Computed values

Crystal & Space group & Case & Theory & Remark & Result \\
\hline
CdClI & P3m1, #156 & - & r²SCAN+rVV10 & - & lowest zone-center optical phonon frequency (negative if imaginary) 81.00 cm⁻¹ \\
FeRuTiGe & F4̄3m, #216 & - & WC & - & lowest zone-center optical phonon frequency (negative if imaginary) 222.7 cm⁻¹ \\
Al₄PAs₃ & R3m, #160 & - & r2SCAN meta-GGA & - & lowest zone-center optical phonon frequency (negative if imaginary) 65.18 cm⁻¹; directionally averaged lattice thermal conductivity κL at 300 K 62.15 W m-1 K-1; basal-plane (⊥ c) lattice thermal conductivity at T = 300 K 70.11 W m-1 K-1; directionally averaged lattice thermal conductivity at 300 K without isotope scattering 62.15 W m-1 K-1 \\
CaMg₂BN₃ & P6₃/mmc, #194 & -1.5% equibiaxial strain in (0001) & r2SCAN meta-GGA & doubtful & lowest zone-center optical phonon frequency (negative if imaginary) 46.64 cm⁻¹ \\
Mg₃SSe₂ & Immm, #71 & P = 10 GPa & DFT (PBEsol) & - & lowest zone-center optical phonon frequency (negative if imaginary) 114.8 cm⁻¹; directionally averaged lattice thermal conductivity κL at 300 K 16.40 W m-1 K-1; directionally averaged lattice thermal conductivity at 300 K without isotope scattering 17.10 W m-1 K-1 \\
Sn₂Au₂InPd & R3m, #160 & - & MACE-MPA-0 (machine-learned potential) & - & lowest zone-center optical phonon frequency (negative if imaginary) 25.13 cm⁻¹ \\
Zn₂Hg₂MgSe₅ & I4̄m2, #119 & - & DFT (PBEsol) & - & lowest zone-center optical phonon frequency (negative if imaginary) 17.37 cm⁻¹ \\
CsCl-type InRh & - & -1% equibiaxial strain in (001) & r2SCAN meta-GGA & - & lowest zone-center optical phonon frequency (negative if imaginary) 171.6 cm⁻¹ \\
BaAl2S4 & I422 & - & DFT (PBEsol) & - & lowest zone-center optical phonon frequency (negative if imaginary) 44.80 cm⁻¹; average ε∞ 4.634; mean long-wavelength refractive index 2.153; birefringence n∥ − n⊥ relative to the optic axis 0.085 \\
Cd₄Mg₂Se₅Te & P3m1, #156 & - & PET-OMat-S (machine-learned potential) & - & lowest zone-center optical phonon frequency (negative if imaginary) 20.42 cm⁻¹ \\
RuAsP & Pmn2₁, #31 & - & PET-OMat-S+D3(BJ) (machine-learned potential) & - & lowest zone-center optical phonon frequency (negative if imaginary) 138.2 cm⁻¹ \\
stannite-type copper cadmium tin sulphide & - & uniaxial strain ∥ [001]: +1.2% & PET-OMAD-S (machine-learned potential) & - & lowest zone-center optical phonon frequency (negative if imaginary) 61.20 cm⁻¹ \\
BaCoNiAs2 & I-4m2 & - & DFT (PBEsol) & - & lowest zone-center optical phonon frequency (negative if imaginary) 95.47 cm⁻¹ \\
ZrMoN & P4/nmm & - & r2SCAN meta-GGA & - & lowest zone-center optical phonon frequency (negative if imaginary) 137.6 cm⁻¹ \\
Mg3HgTe4 & P-43m & at 2 GPa & PET-OMat-S (machine-learned potential) & - & lowest zone-center optical phonon frequency (negative if imaginary) 21.56 cm⁻¹ \\
Mo₄W₅ & I4/mmm, #139 & - & EAM (force field) & - & lowest zone-center optical phonon frequency (negative if imaginary) 112.5 cm⁻¹ \\
B₂BrI₅ & Pm, #6 & P = 4 GPa & rVV10 & - & lowest zone-center optical phonon frequency (negative if imaginary) 45.56 cm⁻¹ \\
CuNiSrSi & P6₃mc, #186 & - & DFT (PBEsol) & - & lowest zone-center optical phonon frequency (negative if imaginary) 49.18 cm⁻¹; phonon-limited basal-plane resistivity at 300 K 8.618 μΩ·cm; c-axis ρe-ph at 300 K 100.2 μΩ·cm; e-ph coupling constant 0.281; conduction-electron mean free path at 300 K 10.63 nm \\
GaNi₂Cu₂Zr & Imm2, #44 & +1% equibiaxial strain in (001) & HSE06 hybrid DFT & - & lowest zone-center optical phonon frequency (negative if imaginary) 45.76 cm⁻¹ \\
NiIrBa₂O₆ & I4/mmm, #139 & lattice fixed to that of Sr₂IrNiO₆ & DFT (PBEsol) & - & lowest zone-center optical phonon frequency (negative if imaginary) 131.0 cm⁻¹ \\
HgCd₄Se₅ & R3m, #160 & P = 2 GPa & r2SCAN meta-GGA & - & lowest zone-center optical phonon frequency (negative if imaginary) 16.72 cm⁻¹ \\
LaBr2I & R-3m & - & PET-OMAD-S+D3(BJ) (machine-learned potential) & - & lowest zone-center optical phonon frequency (negative if imaginary) 47.14 cm⁻¹ \\
GaInCu₂Se₂Te₂ & C2, #5 & +1.5% equibiaxial strain in (001) & DFT (PBEsol) & - & lowest zone-center optical phonon frequency (negative if imaginary) 54.82 cm⁻¹ \\
Au₂YSi₂ & I4/mmm, #139 & - & DFT (PBEsol) & - & lowest zone-center optical phonon frequency (negative if imaginary) 54.34 cm⁻¹ \\